In₂AlN₃ [P3̄m1, #164], (101̄0) face, 8.2 Å film; CHGNet 0.3.0 (machine-learned potential); surface formation energy: 0.61 J m⁻²
Ti3SnN [Cmcm], neutral Ti vacancy (15-fold site), 30-atom cell, from the pure elements; PET-OMAD-S (machine-learned potential); defect formation energy: 2.65 eV
GaAl₂As₃ [Pmn2₁, #31], (100) face, 12.1 Å film; SevenNet-0 (machine-learned potential); surface formation energy: 0.57 J m⁻²
SbAt₃ [R3̄, #148], two-dimensional crystal, 3 layers; r²SCAN+D3(BJ); electron band mass: 0.25 m0
Zr2PdSi2 [Immm], (100) surface, 5.7 Å film; r²SCAN+SOC; electron work function: 3.92 eV
Sc₆Te₄S [C2/m, #12]; DFT-r2SCAN; computed electronic band gap: 0.00 eV
CoAu₂Zn₅ [I4/mmm, #139], (100) face, 9.8 Å film; HSEsol (remark: doubtful); electron work function: 4.55 eV
Au₃Cu₃Ga [P6₃/m, #176], (0001) face, 4.5 Å film; DFT-r2SCAN; electron work function: 4.95 eV